Simulation summary

In4AgCuAu2Te8 (Amm2, No. 38) | N12 | theoretical bandgap 0.0 eV
RhMn (Pm-3m) | MS2 (remark: not the ground state) | theoretical bandgap 0.0 eV
AlHg2CuTe4 (Pmn21, No. 31), -2% uniaxial strain along [100] | GW (G0W0@HSE06) | theoretical bandgap 0.9 eV
SnAuAgO2 (C2/c, No. 15) | GGA-PBEsol | theoretical bandgap 0.3 eV
Y4C3 (I-43d, No. 220), at 3 GPa | GGA-PBEsol | theoretical bandgap 0.2 eV
Mo2BaO4 (I41/amd, No. 141) | BLYP | theoretical bandgap 0.4 eV
NiCu3Ti2 (Cmmm, No. 65), on the lattice of Ti2Cu3Al | HSE12s (remark: doubtful: it relaxed to a cell whose proportions differ from the given one's by over 8%) | theoretical bandgap 0.0 eV
AgHF2 (P63/mmc, No. 194), +1.6% biaxial strain in the (0001) plane | WC | theoretical bandgap 1.6 eV
ZnRuBa2O6 (I4/mmm, No. 139), on the lattice of Sr2RuZnO6 | WC | theoretical bandgap 0.0 eV
In3B2SbAs4 (Imm2, No. 44), -1.2% uniaxial strain along [100] | GGA-PBEsol | theoretical bandgap 0.0 eV
AuLa3O6 (P2/m, No. 10) | GW (G0W0@r2SCAN) | theoretical bandgap 3.7 eV
ReTiS3Se (R3m, No. 160) | optB88-vdW | theoretical bandgap 0.0 eV